Simulation summary

BaSbAs (space group P21/m, #11) by mBEEF → average volume per atom 32.8 Å^3/atom
Cu4Si (space group I4/m, #87), [001] axis strained uniaxially by +2.25% by DFT-PBEsol (remark: without LO-TO splitting) → highest-frequency Γ mode without LO–TO splitting 283 1/cm
Zr4CN3 (space group R-3m, #166), under +3% shear between [0001] and [1-100] by DFT (LDA) → DOS within ~0.2 eV of EF 0.300 states/eV per atom
PtPdCo2Ni2 (space group Imm2, #44) by r²SCAN+rVV10 → net magnetic moment μ 0.99 μB per atom
GaAlNP (space group P3m1, #156), uniaxial strain ∥ [0001]: +4.5%, transverse dimensions constant by DFT-PBEsol → E(ε) − E(0) 24.20 meV per atom, uniaxial stress (+ tensile, − compressive) 10.64 GPa
MgP2O6 (space group P-31m) by DFT-PBEsol → average volume per atom 8.7 Å^3/atom
AgHfZn4 (space group P6/mmm, #191) by rev-vdW-DF2 (remark: doubtful: it includes the strain energy of another functional's geometry) → formation energy from the elements -0.15 eV atom⁻¹
Y2NBi (space group P4/nmm, #129), (110) biaxial strain, ε = +1% by HSE12+SOC → calculated band gap Eg 0.00 eV
Rb2KInBr4 (space group P2/m) by optB88-vdW → average volume per atom 38.5 Å^3/atom
ordered PtGe0.5Si0.5 (space group Cm, #8), with the lattice vectors of Sn2GeSi by hybrid DFT (HSE06) → calculated band gap Eg 0.00 eV
Ti3Zn2Al (space group P2/m) by hybrid DFT (HSE06) → DOS within ~0.4 eV of EF 0.587 states/eV per atom
InGa2Te2Se (space group Cm), +3% biaxial strain in the (001) plane by r²SCAN+D3(BJ) → a 17.95 angstrom, lattice constant b 4.192 angstrom, cell parameter along the c axis 10.86 angstrom, density 5.084 g/cm³, average nearest-neighbor distance 2.573 angstrom, d_min(Se–first shell) 2.460 angstrom
Ca4SnAs (space group P4/mmm, #123) by r²SCAN+D3(BJ) → DOS within ~0.2 eV of EF 0.409 states/eV per atom
Sc2NiAl (space group P4/mmm) by hybrid DFT (HSE06) → bulk modulus B0 90 GPa
Hf3C2O (space group P-3m1, #164) by DFT (LDA) → calculated band gap Eg 0.00 eV
NbRuAl (space group P-6m2, #187) by SCAN → formation energy from the elements -0.37 eV atom⁻¹